Calculated properties

Within r²SCAN+rVV10, a neutral Y atom on Ga's site in clean (11-20) surface of GaN (1.14 nm² surface cell) (remark: this method missed its lab check) is found to have an E_seg (atomic layer 5 → 1, negative = favorable) of -1.75 eV, a ΔE_seg, 5th → 2nd atomic layer (< 0 if favourable) of -0.27 eV, a total-energy difference E3 − E5 for segregation from the fifth to the third atomic layer of -0.15 eV and an energy change on moving the substituent from the fifth atomic layer to the fourth (negative if favourable) of 0.05 eV.
A neutral S atom on N's site in clean (11-20) surface of GaN (1.14 nm² surface cell) was studied in RPBE//r²SCAN+rVV10 (remark: r2SCAN+rVV10 missed its lab check; may include the trapping of the dopant's carrier), where its E_seg (atomic layer 5 → 1, negative = favorable) equals -2.37 eV, its ΔE_seg, 5th → 2nd atomic layer (< 0 if favourable) equals -0.94 eV, its total-energy difference E3 − E5 for segregation from the fifth to the third atomic layer equals -0.35 eV and its energy change on moving the substituent from the fifth atomic layer to the fourth (negative if favourable) equals -0.06 eV.
Within RPBE//r²SCAN+rVV10, a neutral B atom on Al's site in clean (11-20) surface of AlN (1.07 nm² surface cell) (remark: r2SCAN+rVV10 missed its lab check) is found to have an E_seg (atomic layer 5 → 1, negative = favorable) of -2.17 eV, a ΔE_seg, 5th → 2nd atomic layer (< 0 if favourable) of -0.30 eV, a total-energy difference E3 − E5 for segregation from the fifth to the third atomic layer of -0.03 eV and an energy change on moving the substituent from the fifth atomic layer to the fourth (negative if favourable) of -0.07 eV.